Computed values

[r2SCAN] amorphous phase of InGaZnO₄ (3 K/ps quench), Ga atom (neighbours O at 1.80, 1.81, 1.85, 2.14 and 2.23 Å; nearest metal Ga at 3.05 Å; 2.61 Å from the defect) at interstitial H (charge +1; as a hydroxyl; nearest metals Ga at 2.3 Å, Ga at 2.6 Å, In at 2.8 Å, In at 3.1 Å and In at 3.1 Å) (remark: such values missed their lab check; a learned potential made the glass): C_Q(⁷¹Ga) = 33.1 MHz, electric field gradient asymmetry parameter = 0.48